Simulation summary

crystal & space group & system & functional & remark & result \\
\hline
Ag2AlTe3 & Cc & neutral Te vacancy (site 3 of 3), 36-atom cell, from the pure elements & r2SCAN meta-GGA & doubtful: it includes the strain energy of another functional's geometry & formation energy 1.56 eV \\
Sr4O3F2 & No. 12 & (001)-oriented surface, 15.3 Å film & r2SCAN meta-GGA & - & electron affinity 0.93 eV \\
NiPd5 & No. 123 & (110)-oriented surface, 3.8 Å film & PET-OMat-S (machine-learned potential) & - & surface energy 1.56 J/m2 \\
AuLa2Ge & No. 225 & (110)-oriented surface, 7.9 Å film & r2SCAN+SOC & doubtful: it includes the strain energy of another functional's geometry & surface energy 0.79 J/m2 \\
Pb6S4SeTe & Cm & neutral Pb vacancy (next to 1 S, 2 Se and 2 Te), 36-atom cell, from the pure elements & mBEEF & doubtful: it includes the strain energy of another functional's geometry & formation energy 1.56 eV \\
Cu2AuLa2 & No. 127 & cadmium substitutional on copper, 1 in 12 & HSE06 hybrid DFT & doubtful: it includes the strain energy of another functional's geometry & substitution energy 0.33 eV \\
GaFrS2 & No. 15 & (100)-oriented surface, 10.3 Å film & HSE06 hybrid DFT & - & ionization potential 5.64 eV \\
Al5Pd2Ba & No. 71 & (010)-oriented surface, 14.6 Å film & BEEF-vdW & - & density of states within about 0.2 eV of the Fermi level 0.389 states/eV per atom \\
VSnSSe3 & Pm & sheet, 2 layers & r2SCAN meta-GGA & doubtful & spin polarisation near the Fermi level 56.12 % \\
AlOsMoLi & No. 216 & neutral aluminum on the lithium site, 32-atom cell & GGA-PBEsol & - & density of states within about 0.4 eV of the Fermi level 0.300 states/eV per atom \\
Co5Ru2 & No. 166 & - & PET-OMat-S (machine-learned potential) & - & elastic constant C44 94.82 GPa; Poisson's ratio (Hill average) 0.280; longitudinal speed of sound in a polycrystal 5.993 km/s; transverse speed of sound in a polycrystal 3.311 km/s; elastic Debye temperature 480.4 K \\
Pd6ScGe2 & No. 189 & - & WC & - & formation energy -0.59 eV/atom \\